We ran r²SCAN on an extra O atom in amorphous W4N (in one cell, at the most stable site, with nearby atoms W 1.99, W 2.02, W 2.08, W 2.11 Å away) (remark: a most stable site has a host atom moved to another place, and a lower one may have been missed; a learned potential made the glass) and found that its wavenumber of the lowest of three localised oxygen modes in a rigid host is 436 cm-1, its ν_2 of O (fixed host, ν_1 ≤ ν_2 ≤ ν_3) is 527 cm-1 and its frequency of the highest of three localized O vibrations with the host held fixed is 699 cm-1.

When one oxygen atom introduced into the amorphous Zr41Si11N48 structure (in one cell, at the most stable site, with nearby atoms Si 1.71, Zr 2.16, Zr 2.17 Å away) is calculated with r²SCAN (remark: a most stable site has a host atom moved to another place, and a lower one may have been missed; a learned potential made the glass), the wavenumber of the lowest of three localised oxygen modes in a rigid host is 389 cm-1, the ν_2 of O (fixed host, ν_1 ≤ ν_2 ≤ ν_3) is 436 cm-1 and the frequency of the highest of three localized O vibrations with the host held fixed is 629 cm-1.

When subsurface O interstitial in Si-terminated h-MoSi2(10-11) (O coverage 5.6 atoms/nm² (4 per cell), most weakly bound atom at its most stable site 2.15–4.3 Å below the surface, the rest staying adsorbed) is calculated with rev-vdW-DF2, the wavenumber ν̃ of the lowest of three localised oxygen vibrations in a static lattice is 304 cm-1, the ν_mid(O) (middle of 3 modes, fixed host) is 625 cm-1 and the frequency ν of the stiffest of the three localized O modes with the host held fixed is 691 cm-1.